Simulation summary

## 2H-MoSe2, interstitial Ar atom
r²SCAN+rVV10 results
Bader charge on Ar for defect charge state q = 0: -0.04 e

## cubic Sc2O3, interstitial Ar atom
r²SCAN results
Bader charge on Ar for defect charge state q = 0: -0.05 e
Bader charge on Ar for defect charge state q = -1: -0.05 e